{"formula": "Ge(100)-(2×1), with one OH and one H on each dimer, and every OH on the same side of the row", "case": "F atom (in F2N; bonded to N; one of 2 alike) of reacted NF3 (split into F2N (on Ge) and F (on Ge)), coverage 0.78 per nm²", "xc": "r2SCAN ΔSCF on r2SCAN+rVV10 geometries", "remark": "other products may be lower; less sure, as electrons probably drifted into a level that the hole pulls down", "F 1s BE (vs. E_vac of the adsorbate-free surface, one-point calibration to experiment) [eV]": 690.76}
{"formula": "bare h-La2O3(0001)", "case": "F atom (bonded to 3 La of the surface) of reacted F2 (split into 2 × F (on La)), coverage 0.83 per nm²", "xc": "PBEsol ΔSCF on r2SCAN+rVV10 geometries", "remark": "its lab check passed, but had no case like this; other products may be lower; a little less sure, as it converged slowly", "F 1s BE (vs. E_vac of the adsorbate-free surface, one-point calibration to experiment) [eV]": 688.18}
{"formula": "Cl/Si(100)-(2×1) (1 ML, one Cl per dimer atom)", "case": "F atom (in F2S, which has no bond to the surface; bonded to S; one of 2 alike) of reacted SF4 (split into F2S (with no bond to the surface) and 2 × F (on Si)), coverage 0.85 per nm²", "xc": "PBEsol ΔSCF on r2SCAN+rVV10 geometries", "remark": "its lab check passed, but had no case like this; other products may be lower; less sure, as electrons probably drifted into a level that the hole pulls down", "F 1s BE (vs. E_vac of the adsorbate-free surface, one-point calibration to experiment) [eV]": 691.90}
{"formula": "bare β-Si3N4(10-10)", "case": "F atom (bonded to Si of the surface; one of 2 alike) of reacted WF6 (split into F4W (on N) and 2 × F (on Si)), coverage 0.76 per nm²", "xc": "PBEsol ΔSCF on r2SCAN+rVV10 geometries", "remark": "its lab check passed, but had no case like this; other products may be lower", "F 1s BE (vs. E_vac of the adsorbate-free surface, one-point calibration to experiment) [eV]": 692.03}
{"formula": "surface-fluorinated (-111)-oriented monoclinic HfO2 (fluorine areal density 18.3 nm⁻²)", "case": "surface F atom (bonded to 3 Hf; 3.6 Å below the adsorbate-free surface's top heavy atom; one of 2 alike) beside intact adsorbed InMe3, coverage 0.76 per nm²", "xc": "r2SCAN ΔSCF on r2SCAN+rVV10 geometries", "remark": "its lab check passed, but had no case like this; the surface is metastable, as it has a lower form; partly dissociated, with a bond stretched by over 18%; at best metastable, as a reacted form is lower; a bond of the surface opens", "F 1s BE (vs. E_vac of the adsorbate-free surface, one-point calibration to experiment) [eV]": 692.82}
{"formula": "AlN(0001) with 3/4 ML of F (1 ML = one per top-layer Al atom)", "case": "surface F atom (bonded to Al; 0.1 Å below the adsorbate-free surface's top heavy atom; one of 4 alike) beside intact adsorbed Hf(NMe2)4, coverage 1.00 per nm²", "xc": "HSE06 ΔSCF on r2SCAN+rVV10 geometries", "remark": "its lab check passed, but had no case like this; the slab has an unscreened polarization field; partly dissociated, with a bond stretched by over 18%; the slab's own field lowers the top's lines by roughly 0.55 eV against the substrate's; a bond of the surface opens", "F 1s BE (vs. E_vac of the adsorbate-free surface, one-point calibration to experiment) [eV]": 690.31}
{"formula": "bare wurtzite ZnO(10-10)", "case": "F atom (bonded to Mo; F-Mo 1.83 Å; one of 2 alike) of intact adsorbed MoF6, coverage 0.75 per nm²", "xc": "HSE06 ΔSCF on r2SCAN+rVV10 geometries", "remark": "its lab check passed, but had no case like this; at best metastable, as a reacted form is lower; a bond of the surface opens; less sure, as electrons probably drifted into a level that the hole pulls down", "F 1s BE (vs. E_vac of the adsorbate-free surface, one-point calibration to experiment) [eV]": 690.37}
{"formula": "clean (10-10)-oriented GaN surface", "case": "F atom (bonded to Xe, and to Ga of the surface) of intact adsorbed XeF2, coverage 1.01 per nm²", "xc": "r2SCAN ΔSCF on r2SCAN+rVV10 geometries", "remark": "its lab check passed, but had no case like this; at best metastable, as a reacted form is lower; less sure, as electrons probably drifted into a level that the hole pulls down", "F 1s BE (vs. E_vac of the adsorbate-free surface, one-point calibration to experiment) [eV]": 689.64}
{"formula": "amorphous Al2O3 with 7.2 F per nm²", "case": "surface F atom (bonded to 2 Al; 0.1 Å above the adsorbate-free surface's top heavy atom) beside reacted CF2 (split into CF (on Al and O) and F (on Al)), coverage 0.90 per nm²", "xc": "HSE06 ΔSCF on r2SCAN+rVV10 geometries", "remark": "its lab check passed, but had no case like this; one small patch, and a learned potential made the glass; the surface is metastable, as it has a lower form; other products may be lower", "F 1s BE (vs. E_vac of the adsorbate-free surface, one-point calibration to experiment) [eV]": 692.92}